First-principles data

| formula | case | functional | remark | result |
|---|---|---|---|---|
| glassy SiO2 of low density | reaction Si-O + NH3 → Si-NH2 + H-O of one molecule with one Si-O bond, at one 1.61 Å bond picked as typical, with the attacked Si bonded to 4 O, and the leaving O to 2 Si at an angle of 146° to the bond | rev-vdW-DF2 on r2SCAN+rVV10 geometries | barely checked against measurements; the glass is a bond-switching model; probably about 0.2 eV too low, to judge by coupled cluster on molecules; the starting state may be no true minimum | activation energy Ea from the lowest-energy pre-reaction state at the bond 1.97 eV |
| H-saturated Ge(100)-(2×1) dimer surface, one H per dimer atom | reaction Ge-H* + TiCl4 → Ge-Cl* + TiHCl3 (ligand's swap with surface hydrogen), 1.28 nm² cell | r2SCAN+rVV10 | not checked against measurements | activation energy with respect to the adsorbed reactant 1.12 eV; saddle-point energy relative to the separated reactants 0.70 eV; reverse barrier from the adsorbed products 0.08 eV; overall barrier height, largest energy difference between any state and a later, higher one, counting desorption 1.60 eV |